reconstructed bare monoclinic HfO2(001) with O then replaced by 2 Br at 0.9 per nm², recoil ejection of Br from the surface, topmost Br, bonded to 1 surface Hf atom, initial velocity along the outward normal, 1.06 nm² supercell, T = 0 K | RPBE on r2SCAN geometries (remark: not checked against measurements) | single-point removal energy of neutral Br with no geometry optimization 4.52 eV
the reaction N2H4* → NH2NH* + H* on Rh(211) precovered with 1.7 acac per nm², 1.78 nm² cell, acac: acetylacetonate | RPBE//rev-vdW-DF2 | transition-state energy relative to the adsorbed reactant 0.92 eV | ETS − E(separately adsorbed products) 1.01 eV
niobium trialuminide (I4/mmm), Be in solid solution, chemical potentials bounded by the elemental phases or spontaneous vacancy formation, competing compounds not considered | optB86b-vdW on r2SCAN geometries (remark: the same calculation in r2SCAN missed its lab check) | activation energy for Al-vacancy-mediated diffusion at equilibrium under Nb-rich conditions, referenced to the most stable site 2.83 eV | Q (V_Al mechanism, equilibrium, Al-rich, from the most stable site) 3.39 eV
vacancy-mediated diffusion of substitutional Nb paired with a vacancy on the Al sublattice along the Σ3 (111)[1-10] symmetric tilt boundary of CsCl-type IrAl | RPBE (remark: not checked against measurements) | segregation energy relative to the same defect in bulk IrAl (negative = favourable) -0.48 eV
diamond (Fd-3m structure) in which nitrogen substitutes for 3.12% of the carbon atoms (5.5×10²¹ impurities per cubic centimeter), periodically repeated neutral impurity with 3m point symmetry, at the pure host's r2SCAN lattice constants, SOC not included | TASK on r2SCAN geometries (remark: not checked against measurements) | calculated average energy of the spin-majority N p gap state, referenced to the valence-band maximum 2.29 eV | calculated minimum energy of the majority-spin N p impurity band in the band gap, measured from the valence-band edge 2.01 eV | calculated top of the majority-spin N p level in the gap above the valence band edge 2.62 eV | fractional occupation of the in-gap N p level in the majority spin channel 100 % | N-projected weight of the majority-spin N p level within the bandgap 27 %
amorphous gallium zinc oxide with an atomic Ga:Zn ratio of 2:1, Ga atom (bonded to 4 O; 2.54 Å from the defect) at an O vacancy (charge +2; the missing O was bonded to 2 Ga and 1 Zn; nearest metals Ga at 2.1 Å, Zn at 2.1 Å, Ga at 2.5 Å, Zn at 2.8 Å and Ga at 3.1 Å) | LAK on r2SCAN geometries (remark: such values missed their lab check; a learned potential made the glass; includes a lasting rearrangement of the glass) | ⁷¹Ga quadrupole coupling constant (C_Q) 22.5 MHz
quartz (silica) (P3221), (Cu_i–Sn_Si) defect complex, charge +2, spin 1/2, about C1 symmetry, nucleus: Sn with 4 O at 1.86 to 2.00 Å, part of the defect, 2.98 Å from the atom with the most spin | HSE06 (remark: the isotropic part lacks core polarization) | ¹¹⁹Sn isotropic hyperfine parameter 34.5 MHz | anisotropic ¹¹⁹Sn hyperfine coupling constant b (A∥ = a + 2b) -1.86 MHz
Ga–O bond cleavage in the gallium silicate cluster model Ga(OH)2(H2O)–OSi(OH)3 by HF with H3O⁺ in aqueous solution, 3 additional explicit water molecules, 1 M preassociated etchant, incoming ligand binds to the metal first | ωB97M-V/SMD//B3LYP-D4 (remark: this method missed its lab check; includes the metal's uptake of water; the metal may hold too few waters; forms with a further bridge, which can be much lower, were left out) | electronic energy ΔE of the prereaction complex referenced to the free reactants -141.0 kJ mol⁻¹ | electronic energy of TS2 (H transfer) relative to the separated reactants -116.1 kJ mol⁻¹ | Eel(INT2) − Eel(separated reactants) with the bond intact and a new non-H2O ligand on the metal -131.4 kJ mol⁻¹ | electronic energy of the third saddle point (Ga-O breaking) relative to the separated-reactant limit -115.9 kJ mol⁻¹
Si0.5Ge0.5 biaxially strained to match the underlying Si(001) substrate, Ge atom (bonded to 2 Si at 2.42 Å and 1 Ge at 2.52 Å; 2.1 Å from the defect's centre; 0.8 Å into the Si0.5Ge0.5 from the interface) at a Ge vacancy (charge -1; spin moment 1 μB; 2.1 Å into the Si0.5Ge0.5 from the interface) in a stack | PBEsol ΔSCF on HSE06 geometries (remark: atoms' shifts narrowly missed their lab check; one small model of the interface; the mean of any spin-split line) | ΔEB(Ge 2p) relative to the same atom in the defect-free system -0.75 eV
amorphous multicomponent oxide with In, Ga and Zn cations in a mole ratio of 3:2:1, O atom (neighbours Ga at 1.85 Å (which has 4 O), Zn at 1.94 Å (4 O), In at 2.24 Å (5 O); 2.51 Å from the defect) at an O vacancy with one H 2.8 Å away (charge -1; as H on metal; the missing O was bonded to 4 In; the metals nearest to the vacant site are In at 1.7 Å, In at 2.0 Å, In at 2.2 Å, In at 2.4 Å and Ga at 3.4 Å) | HSE06 on r2SCAN geometries (remark: such values missed their lab check; a learned potential made the glass; it may ionize in a larger cell; metals trap two of the electrons, and in HSE06 such forms are almost never as stable as charge +1) | ¹⁷O QCC (C_Q) 5.96 MHz | asymmetry ηQ of the quadrupole coupling tensor 0.56
c-silicon, (Cr_i–Au_Si) defect complex, charge -1, spin 2, about Cs symmetry, nucleus: Si with 4 Si at 2.32 to 2.42 Å and 1 Cr at 2.51 Å, 2.51 Å from the atom with the most spin | HSE06 (remark: sensitive to the k-mesh; the isotropic part lacks core polarization) | ²⁹Si isotropic hyperfine coupling constant 11.1 MHz | ²⁹Si anisotropic hyperfine parameter b (with A∥ = a + 2b) 0.99 MHz
HfS2(P-3m1):Ta_Hf 2.08%, 3.1×10²⁰ cm⁻³, non-SOC calculation, bulk layered phase, ordered array of charge-neutral dopants, undoped lattice constants from r2SCAN+rVV10 | r2SCAN on r2SCAN+rVV10 geometries (remark: not checked against measurements; its carriers are neither clearly free nor bound) | shift of the valence band maximum on doping, referenced to the host atomic cores -0.008 eV | Bloch spectral weight of the VB edge 100 % | Ta-projected weight of the valence-band edge 0.0 % | VBM spin splitting (minority − majority) 0.002 eV
defect complex of an oxygen vacancy and an added hydrogen atom near the a-Al2O3/a-SiO2 heterointerface, in the amorphous Al2O3, 1.2 Å away from interface 2 | r2SCAN (remark: one site in one model; this method missed its lab check) | bond length Si-H (q = +1) 1.465 Å | harmonic Si-H stretch wavenumber, charge state +1 2305 cm^-1 | anharmonic Si-H stretch wavenumber, charge state +1 2236 cm^-1 | harmonic Si-D stretch wavenumber at charge state +1 1658 cm^-1 | ν_anh(Si-D), charge +1 1622 cm^-1
O vacancy near the interface of SiO2 on the polar faces of GaN, 1.2 Å from the Ga-face GaN (0001) interface (interface 1) into the amorphous SiO2 | TASK (remark: one site in one model; a metastable level in HSE06; the same calculation in HSE06 missed its lab check) | (+2/+1) charge transition level above the VBM of GaN 1.99 eV | (+1/0) charge transition level above the VBM of GaN 1.45 eV
amorphous indium gallium oxide with an atomic In:Ga ratio of 1:5, Ga atom (neighbours O at 1.79, 1.83, 1.84 and 1.86 Å; nearest metal Ga at 2.71 Å; 2.2 Å from the defect) at an O vacancy (charge +2; the missing O was bonded to 1 In and 2 Ga; nearest metals Ga at 2.2 Å, Ga at 2.4 Å, Ga at 2.8 Å, Ga at 2.8 Å and In at 2.9 Å) | r2SCAN (remark: such values missed their lab check; a learned potential made the glass) | ⁷¹Ga quadrupole coupling constant (C_Q) -12.2 MHz | asymmetry ηQ of the quadrupole coupling tensor 0.81
C-type yttrium oxide, (Ge_Y–Ge_Y) defect complex, charge -2, on the Y site with 6 O at 2.25 to 2.33 Å and the Y site with 6 O at 2.28 Å, atom: O with 1 Ge at 1.86 Å and 2 Y at 2.18 to 2.44 Å, 1.9 Å from the defect | PBEsol ΔSCF on r2SCAN geometries (remark: such values missed their lab check) | change in oxygen 1s binding energy from its perfect-crystal value -0.88 eV